DFT results

With DD-PBE0, we obtain for interstitial H at the (-111) twin boundary in monoclinic HfO2 (charge +1, one solute atom per 1.32 nm²) (remark: not checked against measurements; no finite-size charge correction; the two grains differ in potential) an interstitial segregation energy from bulk HfO2 at the lowest-energy segregation site (negative if exothermic) of -0.87 eV.